First-principles data

* ZrMn6GaGe5 (space group P-6m2): DFT-r2SCAN Zr 4d partial density of states at the Fermi level per eV per Zr atom 0.42, Mn 3d partial density of states at the Fermi level per eV per Mn atom 0.32, Ga 4s partial density of states at the Fermi level per eV per Ga atom 0.010, Ga 4p partial density of states at the Fermi level per eV per Ga atom 0.098, Ge 4s partial density of states at the Fermi level per eV per Ge atom 0.005, Ge 4p partial density of states at the Fermi level per eV per Ge atom 0.085
* La2Au5Sn3 (space group C2/c): DFT-r2SCAN atomic volume 24 Å3/atom
* TaFeOsGa (space group F-43m): r²SCAN + spin-orbit coupling depth of the split-off band below the valence-band maximum 0.015 eV, spin splitting of the valence band 10 meV, conduction-band split-off energy 0.13 eV, energy separation of the spin-split conduction bands 0.00 meV, conduction band spin splitting parameter α_c 0.05 eV Å
* LaPd5Ag2 (space group I4/mmm): DFT-r2SCAN theoretical bandgap energy 0.0 eV
* Ca2Al3Ge (space group R-3m): DFT-r2SCAN V_zz(Ca) -0.73 ×10²¹ V/m², η of the EFG at Ca 0.00, modulus of the calcium nuclear quadrupole coupling e²Qq/h 0.724 MHz, frequency of the uppermost Ca NQR line 0.155 MHz, V_zz(Al) 1.99 ×10²¹ V/m², η of the EFG at Al 0.55
* CaY5As6 (space group C2/m): r²SCAN+rVV10 E_form -1.7 eV per atom
* CdIn2SnAs4 (space group I-42m): DFT-HSE06 theoretical minimum direct band gap 0.34 eV, theoretical band-gap energy (incl. SOC) 0.24 eV, theoretical minimum direct band gap with spin-orbit coupling 0.24 eV
* MgH2Se2O8 (space group P21/c): DFT-r2SCAN B/G 1.49, longitudinal speed of sound 4.46 km/s, shear wave velocity 2.66 km/s, Debye-averaged speed of sound 2.94 km/s, Debye temperature 379 K, minimum lattice thermal conductivity 1.0 W/mK